Simulation summary

Task: estimate the PBE+D3(BJ) result for Hf3SSe5 (P3m1) (at 1 GPa).
Answer: a 3.676 Å, cell parameter along the c axis 17.78 Å, ρ 7.677 g cm⁻³, mean NN distance 2.630 Å, smallest first-neighbour distance of selenium 2.654 Å and largest Se–ligand distance in the first coordination shell 2.669 Å

Q: What does DFT-r2SCAN give for orthorhombic PtCu<sub>5</sub> (Cmmm) (-2% uniaxial strain along [001])?
A: The a is 3.716 Å, the unit cell dimension b is 10.90 Å, the cell parameter along the c axis is 3.601 Å, the ρ is 11.67 g cm⁻³, the mean NN distance is 2.530 Å and the smallest first-neighbour distance of platinum is 2.587 Å.